Calculated properties

Crystal	Space group	Theory	net spin moment [μB per atom]
SrNi₂SiP₃	P4₂/mmc, tetragonal	r²SCAN	0.00
CsTaB2O6	Pmn21	r²SCAN	0.00
ZrTi₂BeN	Cmcm, orthorhombic	r²SCAN	0.00
BaBiO₂Br	Cmmm, orthorhombic	r2SCAN+rVV10	0.00
CaCu₂Sn	Fm3̄m, cubic	r²SCAN	0.00
Ba₃MoTc₂O₉	C2/m, monoclinic	r2SCAN+U	0.00
YbPdGa₂	Cmcm, orthorhombic	r²SCAN	0.00
UHfN₂	R3̄m, rhombohedral	r²SCAN	0.53
MnNiGe	P6̄2m, hexagonal	r²SCAN	1.18
LuMoO₄(OH)	P2₁2₁2₁, orthorhombic	r²SCAN	0.00
BaPb3-type YAl₃	-	r²SCAN	0.00
TaNbB2	Amm2	GGA-PBE	0.00